Simulation summary

* HfAgGe2 (space group P4/nmm), (101) surface, 3.6 Å film: v2-sregTM electron work function 4.56 eV
* Mg2Sc3Ag3 (space group P-1), neutral Ag-on-Sc antisite (next to 6 Ag, 4 Mg and 4 Sc), 32-atom cell: PBEsol (remark: doubtful: it relaxed to a cell whose proportions differ from the given one's by over 8%) density of electronic states g(E) within roughly 0.4 eV on either side of the Fermi level 0.793 states/eV per atom
* HfTi3C3N (space group R3m): PBEsol density of electronic states g(E) within roughly 0.4 eV on either side of the Fermi level 0.198 states/eV per atom
* manganese rhodium germanide (Mn₂Rh₃Ge) (space group Cmmm, #65), (010) facet, t_film = 12.8 Å: HSE06 electron work function 4.50 eV
* A15 PtV₃ (space group Pm3̄n, #223), W substituting for Pt, 1 out of 8: r²SCAN+rVV10 density of electronic states g(E) within roughly 0.4 eV on either side of the Fermi level 1.016 states/eV per atom
* intermetallic RuRh₂Co₂Al₅ (space group Cm, #8): PBEsol heat of formation -0.83 eV atom⁻¹
* Ge₄Mo₃Si₄Ta (space group Pm, #6), neutral C interstitial, 24 atoms/cell: PBEsol density of electronic states g(E) within roughly 0.4 eV on either side of the Fermi level 0.178 states/eV per atom
* potassium hafnium oxide (K₄Hf₅O₁₂) (space group P3̄m1, #164), neutral K vacancy defect (site 2 of 2), 42-atom cell, chemical potentials of the pure elements: r²SCAN formation energy E_f 4.85 eV
* orthorhombic perovskite scandium chromite, neutral Cr vacancy defect, 40-atom cell, chemical potentials of the pure elements: HSE06 (remark: not the ground state; doubtful: it includes the strain energy of another functional's geometry) formation energy E_f 7.75 eV
* indium gallium phosphide (In₄Ga₃P₇) (space group Cm, #8), neutral Ga vacancy defect (site 2 of 3), 42 atoms/cell: HSE06 calculated maximum gap around the Fermi energy 0.866 eV, calculated gap between the highest occupied and lowest unoccupied levels 0.000 eV
* hafnium copper gallium carbide (Hf₄CuGaC₂) (space group P6̄m2, #187), Li substituting for Cu, 1 out of 4: MS0 (remark: doubtful: it includes the strain energy of another functional's geometry) substitution energy E_sub 0.63 eV
* MoCo2 (space group Cmcm), (001) surface, 6.1 Å film: WC electron work function 4.75 eV
* CaPtAl (space group Pbcm), (010) surface, 15.1 Å film: r²SCAN electron work function 3.30 eV
* zirconium ruthenium silicide (ZrRu₂Si₂) (space group I4/mmm, #139), neutral Ru vacancy defect, 25 atoms/cell: MN12-L density of electronic states g(E) within roughly 0.4 eV on either side of the Fermi level 0.398 states/eV per atom
* InAl2As3 (space group Cmc21), (110) surface, 12.3 Å film: HSE12s electron affinity χ 3.66 eV
* tantalum molybdenum carbide (TaMo₂C), (112̄0)-oriented film, film thickness ~8 Å, plane indexed on the ordered lattice: HSE06 calculated electronic band gap 0.00 eV